First-principles data

Si(100)-(2×1):Cl with one Cl per dimer atom, etch step Cl(g) → Cl (on the site's own Si and its neighbour Si), with the surface's Si-Si (the named bond) parted (the first reaction of Cl• near the Si-Si dimer bond of (*Si)2(*SiCl)SiCl; doped with As; As in place of a subsurface Si, two bonds from the site), lateral cell size: 1.18 nm² by HSE06-D3(BJ)//r²SCAN+rVV10 (remark: for very heavy doping, and the dopant's effect is uncertain by about 0.1 eV; its k-points omit Γ, so the gap may be too wide) → computed gap between the highest occupied and lowest unoccupied levels of the thin slab with adsorbed products, including surface states 1.83 eV
α-Al2O3(0001) hydroxylated to 15.3 bridging OH/nm², reaction O-H* + Ta(OEt)5 → O-Ta(OEt)4* + EtOH (first ligand exchange), computational cell spanning 1.37 nm^2 by HSE06-D3(BJ)//r²SCAN+rVV10 (remark: crowded by its periodic images) → computed band gap E_g of the thin slab with surface states at the transition-state geometry 5.58 eV
low-cristobalite SiO2(101) carrying 4.9 single (Q³) SiOH groups per 100 Å², reaction O-Si(SiCl3)Cl2* + H2O → O-SiCl2(OH)* + SiHCl3 (co-reactant's ligand exchange; following O-H* + Si2Cl6 → O-Si(SiCl3)Cl2* + HCl; the grafted Si is bonded to one O of the surface; SiCl3 = trichlorosilyl), computational cell spanning 1.63 nm^2 by r²SCAN+rVV10 (remark: other bonds change too) → computed thin-slab band gap including surface states after the reaction and removal of any gaseous product 6.56 eV
H-terminated Si0.5Ge0.5(100)-(2×1) with one H per dimer atom, etch step (*GeH)(*Si)2SiH + F2(g) → (*Si)2SiHF + *GeHF (F2 breaking the Si-Ge dimer bond), reacting Si initially bonded to H (1.49 Å), Si (2.35 Å), Si (2.36 Å) and Ge (2.46 Å), breaking the 2.46 Å bond, cell area 1.22 nm² by HSE06-D3(BJ)//r²SCAN+rVV10 (remark: its k-points omit Γ, so the gap may be too wide; one random arrangement of the alloy) → computed band gap of the thin slab before the reaction step, including surface states 2.07 eV, slab HOMO energy vs. vacuum before the reaction step -5.26 eV, lowest unoccupied orbital energy of the initial slab on the absolute vacuum scale -3.19 eV, computed thin-slab band gap including surface states after the reaction step and removal of any gaseous product 2.09 eV, vacuum-referenced energy of the slab's highest occupied state after reaction and desorption of any volatile product -5.60 eV, E_LUMO − E_vac of the slab (after the step, any gaseous product desorbed) -3.50 eV